We ran LDA (VASP, on a learned potential's structure, mesh ang: 40) on a Σ = 3 (112) boundary in molybdenum with one O_Mo per 2× cell at the site of large free volume and found that its E_seg per defect is -0.174 eV.
When a Σ5(310) copper grain boundary with sulfur segregated to interstitial site 1 in a 2-fold supercell is calculated with PET-MAD (a learned potential, grain ang: 18, relaxed ang: 13), the E_seg per defect is -0.52 eV and the excess volume ΔV/A is 0.561 Å.
We ran PET-MAD (a learned potential) on a (10-14) grain boundary in Ru with S in hole 1 and S for its roomy atom and found that its E_seg per defect is -1.09 eV, its γGB is 0.293 J m-2 and its excess volume ΔV/A is 0.977 Å.
When the Ru (10-14) GB + C interstitial (site #1) is calculated with PET-MAD (a learned potential), the E_seg per defect is -1.26 eV, the γGB is 0.817 J m-2 and the excess volume ΔV/A is 0.354 Å.